First-principles data

The (100) surface of Sc2Ni2Si [Immm] (5.8 Å film) was studied in GGA-PBEsol, where its electron work function equals 4.0 eV. SrScSn [P4/nmm] was studied in LDA, where its mean density of states in a window of roughly ±0.2 eV centred on EF equals 1.474 states/eV per atom. Within SevenNet-0 (machine-learned potential), the (001) facet of ReNaF6 [#225] (8.4 Å film) is found to have a surface energy per unit area of 0.1 J/m². Within HSEsol, a (101) film of CrAl4 (about 12 Å thick ({215} on the underlying tetragonal axes), with Ga for the outermost Al) is found to have a theoretical electronic band gap of 0.0 eV. The (11-20) facet of Ga4BAs3Sb2 [#160] (8.0 Å film) was studied in r²SCAN, where its surface energy per unit area equals 0.6 J/m². L12 Ag3Au was studied in MACE-MPA-0 (machine-learned potential), where its volume equals 18 Å³/atom. Within r2SCAN+rVV10+SOC, a neutral Ga-on-P antisite (site 4 of 5) in Ga8P5Sb3 [Pm] (32-atom cell, from the pure elements) (remark: doubtful: it includes the strain energy of another functional's geometry) is found to have an E_f of 1.9 eV. ZnBa2NAs [#11] was studied in r²SCAN, where its hole effective mass mh* harmonically averaged over directions equals 0.315 mₑ.